DFT results

A sheet of WTe2 was studied in r²SCAN, where its CBM depth below vacuum equals 3.60 eV. An atomically thin sheet of Mo1 Se2 (two layers, turned 180°, Se over a hollow) was studied in LDA, where its CBM depth below vacuum equals 4.16 eV. Within LDA, a sheet of MoTe2 (two layers, parallel, Te over a hollow) (remark: doubtful) is found to have a CBM depth below vacuum of 3.99 eV. Within r2SCAN+rVV10, an atomically thin sheet of Bi1 Sb1 Sn1 Te4 (two layers, parallel, Te over Bi) (remark: doubtful) is found to have a CBM depth below vacuum of 4.46 eV. Within PBE+D3(BJ), an atomically thin sheet of Ga1 Te1 (two layers, parallel, Te over a hollow) (remark: doubtful) is found to have a CBM depth below vacuum of 3.94 eV. Within r²SCAN, an atomically thin sheet of Bi1 Sb1 Te3 (two layers, turned 180°, Te over Te) (remark: doubtful) is found to have a CBM depth below vacuum of 4.23 eV. An atomically thin sheet of Pt1 Se2 (two layers, turned 180°, Se over a deeper Se) was studied in HSE06@PBE (remark: doubtful), where its CBM depth below vacuum equals 4.34 eV. An atomically thin sheet of Bi2 Te3 (two layers, parallel, Te over a deeper Te) was studied in HSEsol, where its CBM depth below vacuum equals 4.47 eV. A sheet of SnS2 (two layers, turned 180°, S over S) was studied in LDA, where its CBM depth below vacuum equals 5.65 eV. Within HSE06, a sheet of BSb is found to have a CBM depth below vacuum of 4.14 eV. Within optB88-vdW, an atomically thin sheet of In1 S1 (two layers, turned 180°, S over In) is found to have a CBM depth below vacuum of 5.29 eV. A sheet of InGaSSe (two layers, turned 180°, Se over Ga) was studied in r2SCAN+D3(BJ) (remark: doubtful), where its CBM depth below vacuum equals 4.48 eV. Within r2SCAN+rVV10, an atomically thin sheet of Se1 Te1 W1 (two layers, turned 180°, Se over W) (remark: doubtful) is found to have a CBM depth below vacuum of 3.37 eV. A sheet of Bi2S3 was studied in PBE+D3(BJ), where its CBM depth below vacuum equals 5.26 eV. Within HSE06@PBE, an atomically thin sheet of ordered In0.5Ga0.5S (two layers, turned 180°, S over a hollow) (remark: doubtful) is found to have a CBM depth below vacuum of 4.57 eV. A sheet of MoSeTe (two layers, turned 180°, Te over Se) was studied in HSE06@PBE (remark: doubtful), where its CBM depth below vacuum equals 4.37 eV. Within PBE+D3(BJ), an atomically thin sheet of Hf1 Se2 (two layers, turned 180°, Se over Se) is found to have a CBM depth below vacuum of 5.07 eV. A sheet of Ga2TeSe (two layers, parallel, Se over a hollow) was studied in HSE06@PBE (remark: doubtful), where its CBM depth below vacuum equals 3.59 eV. An atomically thin sheet of ordered In0.5Ga0.5Se (two layers, turned 180°, Se over Se) was studied in PBE+D3 (remark: doubtful), where its CBM depth below vacuum equals 4.71 eV. Within r²SCAN, an atomically thin sheet of Sb2 Te3 (two layers, parallel, Te over Sb) is found to have a CBM depth below vacuum of 4.10 eV. Within HSEsol, an atomically thin sheet of S1 Se1 Sn1 (two layers, parallel, Se over Se) (remark: doubtful) is found to have a CBM depth below vacuum of 5.46 eV. Within LDA, an atomically thin sheet of Sc2 Se1 Te2 (remark: doubtful) is found to have a CBM depth below vacuum of 5.07 eV. Within rVV10, an atomically thin sheet of Ga1 Se1 (two layers, turned 180°, Se over Ga) is found to have a CBM depth below vacuum of 4.23 eV. A sheet of ZrS2 (two layers, turned 180°, S over Zr) was studied in LDA+SOC (remark: doubtful), where its CBM depth below vacuum equals 5.65 eV. An atomically thin sheet of Pt1 S1 Se1 was studied in PBE (remark: doubtful), where its CBM depth below vacuum equals 4.81 eV. Within PBE+D3, a sheet of GaS (two layers, parallel, S over S) is found to have a CBM depth below vacuum of 3.59 eV. An atomically thin sheet of Bi2 Se2 Te1 (two layers, turned 180°, Se over Te) was studied in r2SCAN+D3(BJ), where its CBM depth below vacuum equals 4.69 eV. Within LDA, an atomically thin sheet of S2 W1 is found to have a CBM depth below vacuum of 4.04 eV. Within HSE06@PBE, an atomically thin sheet of Bi2 Se1 Te2 (remark: doubtful) is found to have a CBM depth below vacuum of 4.58 eV. An atomically thin sheet of S1 Se1 W1 was studied in HSE06@PBE (remark: doubtful), where its CBM depth below vacuum equals 3.64 eV. A sheet of CaCl2 was studied in optB88-vdW, where its CBM depth below vacuum equals 2.61 eV. Within r2SCAN+rVV10, a sheet of InSe (two layers, turned 180°, Se over Se) is found to have a CBM depth below vacuum of 4.37 eV.